Formula  Symmetry  System  Method  Remark  Result
reaction SiH2N(CH3)2* → SiHN(CH3)2* + H* on Si-terminated ZrSi2(021) (axes c < a < b)  -  -  r²SCAN+rVV10//rev-vdW-DF2  the same calculation in rev-vdW-DF2 missed its lab check  activation energy (E_a) relative to the adsorbed reactant state 0.47 eV
cubic RuAl  Pm-3m  in shear on (110) along [001], other stresses relaxed  r2SCAN meta-GGA  run without spin, though a magnetic state lies lower at the highest stress; past the first instability in r2SCAN  relative volume change at 21% shear strain 2.6 %; relative volume change at 24.5% shear strain 3.4 %; relative volume change at 28% shear strain 4.2 %
formation of the SF5⁺/Cl⁻ ion pair in electron collisions with free SF5Cl molecules  -  -  CCSD(T)//ωB97X-D3(BJ)  not checked against measurements  0 K thermochemical threshold energy 8.55 eV
InP  -  P monovacancy, charge -1, atom: P with 4 In at 2.55 to 2.59 Å, 4.2 Å from the defect  HSE06 ΔSCF on r²SCAN geometries  such values missed their lab check, which had only other elements; one k-point can split like atoms by about 0.3 eV  P 2p core-level shift relative to the perfect crystal -0.41 eV
ion-pair dissociation of gaseous NCl into N⁺ and Cl⁻ by electron impact  -  -  B2GP-PLYP-D3(BJ)//ωB97X-D3(BJ)  not checked against measurements  0 K thermochemical threshold energy 13.64 eV
GaN  -  Ir substitutional on Ga, charge +2, no free-carrier scattering, 1e20 defects/cm³, 300 K, relaxation-time approximation  r²SCAN + T-matrix and Boltzmann transport  this method missed its lab check on dopants that give free carriers; the defect's scattering is probably a little low  frequency up to which the spectral thermal conductivity integrates to 50% of κ_lat 1.8 THz; phonon mean free path at 50% cumulative thermal conductivity 590 nm
MoHCl3 + Cl channel of gas-phase MoHCl4 dissociation  -  -  r²SCAN-D4//ωB97X-D3(BJ)  not checked against measurements  dissociation energy at 0 K 2.52 eV
the gas-phase reaction Si(CH3)3(OCH3) + SiF(OSiH3)3 → SiF(CH3)3 + Si(OCH3)(OSiH3)3  -  second reactant: a molecular model of a fluoride; surface modeled: silica  transition-state theory with Eckart tunneling on ωB97M-V//ωB97X-D3(BJ)  not checked against measurements  log10 rate constant (cm3 molecule-1 s-1, 100 °C, high-P limit) -29.6; log10 rate constant (cm3 molecule-1 s-1, 200 °C, high-P limit) -26.9; log10 rate constant (cm3 molecule-1 s-1, 300 °C, high-P limit) -25.2; log10 rate constant (cm3 molecule-1 s-1, 400 °C, high-P limit) -23.9
alpha-Al2O3  R-3c  pair made of a C substitutional on Al and a native O interstitial, charge +2, C1 symmetry  PBEsol at r²SCAN's lattice  -  average C–O bond length over 3 bonds to the defect C 1.385 Å; O-O bond distance at the defect site 1.412 Å
amorphous SiO2 surface with an OH density of 4.1 nm⁻²  -  etch step (*O)SiF3 + HF(g) + NH3(g) → *OH + NH3(g) + SiF4(g) (HF breaking the last Si-O back bond, with NH3 as the proton's relay; once the site has reacted with 2 HF), at a site where one Si atom starts bonded to F at 1.56, F at 1.57, F at 1.57, O at 1.60 Å, 1.45 nm² cell  transition-state theory on RPBE//r²SCAN+rVV10  r2SCAN+rVV10 missed its lab check on barriers; one patch of a glass that a learned potential made; one site of one small amorphous model; the products lie above the transition state; the surface is metastable, as it has a lower form  log10 of the rate coefficient in s⁻¹ for crossing the activation barrier from an intermediate, 25 °C 10.3; log10 of the rate coefficient in s⁻¹ for crossing the activation barrier from an intermediate, 250 °C 11.7
H at an O vacancy site in amorphous In Ga oxide with In and Ga in the atomic ratio 1:2  -  mean over 7 sites with 1 In + 2 Ga around the site, Fermi level at the conduction band minimum, against ½O2 and ½H2  HSE06 hybrid DFT  a learned potential made the glass; not checked against measurements  formation energy in charge state +1 3.45 eV
gas-phase dissociation Mo(dmae)2 → Mo(dmae) + dmae  -  dmae: 2-dimethylaminoethoxo  PBE0-D3(BJ)//ωB97X-D3(BJ)  not checked against measurements; a ground state's spin is unsure  dissociation energy at 0 K 4.86 eV
hydroxylated anatase TiO2(001), with 4.7 terminal OH per nm²  -  etch step *Ti + *OH + HF(g) + HF(g) → *Ti-F + HF(g) + H2O(g) (HF turning OH into H2O, with a second HF as the proton's relay), 1.28 nm² cell  RPBE//r²SCAN+rVV10  not checked against measurements; other bonds change too  reaction energy at infinite separation of both reactants and products -0.54 eV; ΔE from separated reactants to adsorbed products, prior to desorption -0.13 eV; combined desorption energy of the two gas-phase products -0.41 eV
amorphous InGaZnO4 with a low mass density of 4.75 g cm⁻³  -  O atom (bonded to 2 In and 1 Ga; 2.80 Å from the defect) at an O vacancy (charge 0; the missing O was bonded to 2 In and 1 Zn; nearest metals Zn at 1.6 Å, In at 1.9 Å, In at 2.5 Å, Ga at 3.0 Å and Ga at 3.5 Å)  r2SCAN meta-GGA  such values missed their lab check; a learned potential made the glass  ¹⁷O NMR quadrupolar coupling parameter C_Q 5.85 MHz; quadrupole asymmetry parameter η 0.11
(120) twin boundary in NiSi with the MnP structure  -  -  DFT (PBEsol)  not checked against measurements  work of separation 3.33 J/m2
tetragonal Al3V  I4/mmm  native vanadium interstitial, D022 structure  r2SCAN meta-GGA  not checked against measurements; uses lower magnetic states in which it wasn't relaxed  effective formation energy at 300 °C and exact stoichiometry 5.29 eV
bixbyite-type In2O3(111) with 0.6 HBr per nm² adsorbed on the clean surface  -  1.78 nm² cell  r²SCAN+rVV10  -  E_v of the slab's upper half relative to E_vac -6.63 eV; E_CBM − E_vac for the slab's top half -5.04 eV
bond cleavage in CH3CH* yielding CH3* and CH* on a hexagonal MoSi2(10-11) surface terminated by Si atoms  -  -  harmonic transition-state theory on RPBE//rev-vdW-DF2  -  lg(k_fwd/s⁻¹) at 200 °C -7.7; lg(k_fwd/s⁻¹) at 300 °C -4.0; lg(k_fwd/s⁻¹) at 400 °C -1.5; log10 of the reverse reaction rate per site in s⁻¹ at unit coverages and 300 °C -4.0
AlN(0001) with 3/4 ML NH2 and 1/4 ML NH3 on the top-layer Al atoms  -  reaction N-H* + Ru(PhEt)(Et-chd) → N-Ru(PhEt)(Et-chd·H)* (Ru(PhEt)(Et-chd) = (1-ethyl-1,4-cyclohexadiene)(ethylbenzene)ruthenium), 1.00 nm² cell, gas at 10 Pa  transition-state theory on HSE06-D3(BJ)//r²SCAN+rVV10  r2SCAN+rVV10 missed its lab check on sticking probabilities; a lower path may exist; crowded by its periodic images; includes a surface proton's move; the polar slab has an unscreened field; the product can fall back, so it assumes a further step that takes 1 s; with estimated vibrations  log10(r_net / s⁻¹) per site at 150 °C, competing reactions neglected -37.3; log10(r_net / s⁻¹) per site at 250 °C, competing reactions neglected -33.5; log10(r_net / s⁻¹) per site at 350 °C, competing reactions neglected -30.8; log10(r_net / s⁻¹) per site at 450 °C, competing reactions neglected -28.8
cluster of 4 Pd atoms on a WSe2 monolayer  -  lowest flat-lying form  r²SCAN+rVV10  -  min. d(Pd–Pd), intracluster 2.71 Å; shortest distance to a surface Se atom 2.44 Å; net atomic charge summed over the cluster, Bader method 0.04 e; net Hirshfeld spin moment of the cluster 0.0 μ_B; cluster–support adhesion energy, E_adh (gas-phase cluster fixed in the adsorbed geometry as reference, positive for binding) 4.23 eV
hydroxylated m-HfO2(-111) with terminal and bridging OH coverages of 2.3 and 2.3 nm⁻²  -  surface O atom (bonded to 2 Hf, and to C of the adsorbate; 0.7 Å below the adsorbate-free surface's top heavy atom) beside intact adsorbed Mo(CO)6, coverage 0.76 per nm²  r²SCAN+rVV10  a bond of the surface opens  shortest O–Hf bond length 2.11 Å; longest O–Hf bond length 2.29 Å; interatomic distance of the O-C bond (substrate to adsorbate) 1.32 Å
fcc Ir(111) junction with an Si areal density of 6.9 × 10¹⁸ m⁻² between the two Ir leads  -  listed from the bottom up, close-packed rows parallel, the two leads aligned  PBEsol + spin-orbit coupling + Landauer transport  the same calculation in r2SCAN missed its lab check on sharp joins of pure metals; an idealized interface  ASR (area-specific resistance) 0.679 fΩ m²; mean probability of electron backscattering at the interface 55.2 %; ballistic Landauer conductance per unit area 0.8118 ×10¹⁵ S/m²
wurtzite Al0.75Sc0.25N with hafnium substituted on 6.25% of cation sites and a compensating cation-vacancy concentration of 2.08% of cation sites  -  stress-free, one quasi-random Al32Sc12Hf3N48 cell  DFT (PBEsol)  the same calculation in r2SCAN+rVV10 missed its lab check  electromechanical coupling coefficient k_t² 23.8 %
Ge in place of one Si atom 4.6 Å below the Si-terminated NiSi2(111) surface  -  -  rev-vdW-DF2  -  height h of Ge above the top atoms of the bare surface -4.60 Å; Ge off-centering distance 0.02 Å; Ge–Ni NN distance 2.41 Å; Ge–Si NN distance 2.73 Å; Bader charge of the germanium atom 0.17 e; maximum displacement of the host atoms 0.06 Å